Crystal & Case & Method & Remark & Lowest principal static permittivity & Middle principal static permittivity & Highest principal static permittivity \\
\hline
rutile TiO2 with 1 Mg for Ti and 1 W for Ti in 16 formula units & lowest arrangement found, stress-free, space group Fmm2, the ideal rutile cell's axes a ≤ b, single domain at 0 K and fixed strain & r2SCAN+rVV10 with PBEsol's Born charges and ε∞ & this method missed its lab check; functionals disagree over twofold along one direction; functionals disagree on how polar it is; the cell is polar, so this may be a frozen ferroelectric's response; undoped rutile TiO2 comes out much too soft & 263 & 278 & 319 \\
MgO/ZnO superlattice (rock salt, (111) orientation) & single P$\bar{3}$m1 domain at 0 K, 2 then 1 cation planes repeated, cell clamped at its stress-free dimensions, pseudocubic axes c ≥ b ≥ a & PBEsol & not checked against measurements; r2SCAN+rVV10 misses the rise in permittivity seen in real (Be,Mg)O films & 12.8 & 14.9 & 14.9 \\
Ce-doped rutile TiO$_{2}$ (1 Ce replacing Ti in 16 formula units) & stress-free, space group Cm, the ideal rutile cell's axes a ≤ b, single domain at 0 K and fixed strain & r2SCAN+rVV10 with PBEsol's Born charges and ε∞ & this method missed its lab check; the rutile cell can't hold a distortion that may lower it; functionals disagree over twofold along one direction; functionals disagree on how polar it is; the cell is polar, so this may be a frozen ferroelectric's response; undoped rutile TiO2 comes out much too soft & 186 & 294 & 1470 \\
rutile-type TiO$_{2}$ with 2 Y and 1 Mo substituted on the Ti sublattice per 16-formula-unit cell & lowest in energy of the configurations sampled, zero-stress P1 structure, undistorted rutile axes a ≤ b, monodomain at 0 K with strain held fixed & PBEsol & the same calculation in r2SCAN+rVV10 missed its lab check; the rutile cell is partly reconstructed; the rutile cell can't hold a distortion that may lower it; the cell is polar, so this may be a frozen ferroelectric's response; undoped rutile TiO2 comes out much too soft & 96.6 & 155 & 207 \\
perovskite CaTiO$_{3}$ with 2 In substituting for Ti and 1 O vacancy per 8 formula units & 0 K clamped monodomain response, lowest-energy atomic arrangement found, zero-stress geometry in P1, axes a$_{pc}$ ≤ b$_{pc}$ ≤ c$_{pc}$ & LDA & the same calculation in r2SCAN+rVV10 missed its lab check; the cell is polar, so this may be a frozen ferroelectric's response; r2SCAN+rVV10 overestimates undoped CaTiO3's permittivity & 61.4 & 65.9 & 71.7 \\
LaLuO$_{3}$ with the perovskite structure & single-domain (110) film, -2% biaxial epitaxial strain, Pnma, a$_{pc}$ ≤ b$_{pc}$, at 0 K and constant strain & r2SCAN+rVV10 with PBEsol's Born charges and ε∞ & not checked against measurements & 25.3 & 27.8 & 28.2 \\